Computed values

We ran DFT-r2SCAN on an In atom (neighbours O at 2.08, 2.09, 2.14, 2.17 and 2.24 Å; nearest metal Ga at 3.04 Å) in melt-quenched amorphous InGaZnO4 (quench rate 270 K/ps) (quenched sample no. 8, free of defects) (remark: not checked against measurements; a learned potential made the glass) and found that its initial-state ΔBE(In 1s) vs. the In mean in the defect-free film is 0.54 eV.